Crystal; Space group; Case; Theory; Result
TiSiC2; P3m1; -; PET-OMAD-S (machine-learned potential); "lowest optical phonon at the zone centre (negative if imaginary) 193.2 cm⁻¹; mean lattice thermal conductivity at 300 K 80.07 W/(m K); lattice thermal conductivity across the c axis at 300 K 94.62 W/(m K); lattice thermal conductivity along the c axis at 300 K 50.98 W/(m K); mean lattice thermal conductivity at 300 K with a single isotope of each element 86.15 W/(m K)"
KTl2AlF6; Fm-3m, cubic; -; PBEsol; "lowest optical phonon at the zone centre (negative if imaginary) -63.36 cm⁻¹; mean electronic relative permittivity 2.876; long-wavelength refractive index (mean over directions) 1.696; birefringence (extraordinary less ordinary index) 0.000"
LuVO4; Cmcm; -; PBEsol; "lowest optical phonon at the zone centre (negative if imaginary) 67.14 cm⁻¹; mean electronic relative permittivity 4.070; long-wavelength refractive index (mean over directions) 2.017"
CoNi2Ge3; P4/mmm, tetragonal; -; HSE06; lowest optical phonon at the zone centre (negative if imaginary) 31.98 cm⁻¹
Al4NPAs2; Pm, monoclinic; -; PBEsol; lowest optical phonon at the zone centre (negative if imaginary) 76.38 cm⁻¹
ScIr2Ga; Fm-3m, cubic; -; HSE12; lowest optical phonon at the zone centre (negative if imaginary) 167.4 cm⁻¹
LiAgPb2I6; R3, rhombohedral; at 8 GPa; PBEsol; "lowest optical phonon at the zone centre (negative if imaginary) 31.16 cm⁻¹; mean electronic relative permittivity 8.214; long-wavelength refractive index (mean over directions) 2.866"
hexagonal close-packed ruthenium; -; +2% axial strain along [1-100] at fixed cross-section; HSE06; lowest optical phonon at the zone centre (negative if imaginary) 208.3 cm⁻¹